Computed values

* PdTaNbS6 [Cm], neutral Ta interstitial, 27-atom cell: r²SCAN+D3(BJ) density of states within about 0.4 eV of the Fermi level 0.274 states/eV per atom
* CdCa2Ge [Fmmm, no. 69], Hf_Ca (14-fold site), with 25% hafnium: DFT (PBEsol) (remark: doubtful: the average over energy may be far from the value at the Fermi level itself, and can even change the other way) density of states within about 0.4 eV of the Fermi level 0.477 states/eV per atom
* hcp zinc (11-20) [P6_3/mmc, no. 194], 9.2 Å thick layer: PBE+D4 (remark: doubtful) density of states within about 0.4 eV of the Fermi level 0.383 states/eV per atom
* Nb2WCN2 [Amm2]: RPBE density of states within about 0.4 eV of the Fermi level 0.170 states/eV per atom
* Pt7Ni [P4/mmm, no. 123], dopants on mutually distant sites: TPSS density of states within about 0.4 eV of the Fermi level 1.456 states/eV per atom, spin polarisation near the Fermi level -20.09 %, net spin moment of the cell 5.162 μB, largest spin moment on one atom 0.901 μB
* Co7Sc4Ge6 [Im-3m, no. 229]: r2SCAN meta-GGA density of states within about 0.4 eV of the Fermi level 0.546 states/eV per atom
* CuAu3 [Pm-3m, no. 221], Li_Cu, site fraction 1/8: DFT (PBEsol) density of states within about 0.4 eV of the Fermi level 0.295 states/eV per atom
* TiMoAl6 [C2/m], neutral Mo-on-Al antisite (next to 8 Al, 1 Mo and 3 Ti), 24-atom cell: r2SCAN meta-GGA density of states within about 0.4 eV of the Fermi level 0.405 states/eV per atom
* NbSSe, Ta_Nb in a sheet, +1% in-plane biaxial strain, 8.33% Ta doping: GFN1-xTB (tight binding) density of states within about 0.4 eV of the Fermi level 0.933 states/eV per atom
* Cd2SnSe2Te [P3m1, no. 156], As_Se (next to 3 Cd and 3 Sn), site fraction 1/8: DFT (PBE) density of states within about 0.4 eV of the Fermi level 0.192 states/eV per atom
* In4PAs2Sb [Cmmm, no. 65]: r2SCAN meta-GGA density of states within about 0.4 eV of the Fermi level 0.458 states/eV per atom
* Mn6FeCu [Pm-3], Hf substituting for Mn, 16.7% Hf: DFT (PBEsol) density of states within about 0.4 eV of the Fermi level 1.398 states/eV per atom, spin polarisation near the Fermi level 2.49 %, net spin moment of the cell 3.806 μB, largest spin moment on one atom 1.206 μB
* Nb2Ti4C3N3 [Pm, no. 6]: r²SCAN+SOC density of states within about 0.4 eV of the Fermi level 0.315 states/eV per atom
* NbTiSi4 [Amm2, no. 38], neutral V_Nb, 30-atom host supercell: r2SCAN meta-GGA density of states within about 0.4 eV of the Fermi level 0.289 states/eV per atom
* Ti7ZrN4 [Amm2, no. 38]: r²SCAN+SOC density of states within about 0.4 eV of the Fermi level 0.479 states/eV per atom
* NiSe2 [Pa-3], S substituting for Se, 1 in 16: DFT (PBE) density of states within about 0.4 eV of the Fermi level 0.605 states/eV per atom
* Ge4O2SeTe [Pm, no. 6]: r²SCAN+rVV10 density of states within about 0.4 eV of the Fermi level 0.042 states/eV per atom
* Nb3Ta2HfN6 [Pm, no. 6], Zr_Nb (site 1 of 3), site fraction 1/6: DFT (PBEsol) density of states within about 0.4 eV of the Fermi level 0.290 states/eV per atom
* B6N3AsP2 [Cm, no. 8], Ge_P (site 2 of 2), site fraction 1/4: optB88-vdW density of states within about 0.4 eV of the Fermi level 0.048 states/eV per atom
* Ga4YLi [P-6m2, no. 187], neutral V_Li, 36-atom host supercell: DFT-LDA density of states within about 0.4 eV of the Fermi level 0.120 states/eV per atom
* Zr5HfN4 [Pm, no. 6]: DFT (PBE) density of states within about 0.4 eV of the Fermi level 0.502 states/eV per atom, energy of mixing from Hf3N2 and Zr3N2 in the R-3m structure -1.907 meV/atom
* 211 MAX phase AlNb2C, neutral V_C, 32-atom host supercell: r2SCAN meta-GGA density of states within about 0.4 eV of the Fermi level 0.387 states/eV per atom
* Sn2CGe [P-4m2, no. 115]: r2SCAN meta-GGA density of states within about 0.4 eV of the Fermi level 0.169 states/eV per atom
* Mo5As4 [I4/m, no. 87], neutral V_Mo (12-fold site), 27-atom host supercell: DFT (PBEsol) density of states within about 0.4 eV of the Fermi level 0.584 states/eV per atom
* L12 Co3Ti [Pm-3m, no. 221], Mo_Ti, site fraction 1/8: DFT (PBEsol) density of states within about 0.4 eV of the Fermi level 1.257 states/eV per atom, net spin moment of the cell 0.006 μB, largest spin moment on one atom 0.000 μB
* WTaS2Se2 [P-6m2, no. 187], neutral V_Ta, 24-atom host supercell: PBE+D3(BJ) (remark: doubtful) density of states within about 0.4 eV of the Fermi level 0.229 states/eV per atom
* Si2CGe [R3m, no. 160], Sb_Ge, site fraction 1/7: DFT (PBEsol) density of states within about 0.4 eV of the Fermi level 0.233 states/eV per atom
* HfZr4C2N3 [Cm], neutral Zr vacancy (site 1 of 4), 30-atom cell: r2SCAN meta-GGA density of states within about 0.4 eV of the Fermi level 0.206 states/eV per atom
* W2MoGe2Si4 [Cm]: DFT (PBE) density of states within about 0.4 eV of the Fermi level 0.166 states/eV per atom
* Mo3NbS8 [Imm2, no. 44], N_S (site 4 of 4), with 12.5% nitrogen: r2SCAN meta-GGA (remark: doubtful: the average over energy may be far from the value at the Fermi level itself, and can even change the other way) density of states within about 0.4 eV of the Fermi level 0.208 states/eV per atom
* β-tin-type InSb [I-4m2], under -0.8% of biaxial strain in the (001) plane: r2SCAN meta-GGA density of states within about 0.4 eV of the Fermi level 0.382 states/eV per atom
* Ta5VC6 [P-3m1], W substituting for Ta (site 3 of 3), 20% W: DFT-LDA density of states within about 0.4 eV of the Fermi level 0.379 states/eV per atom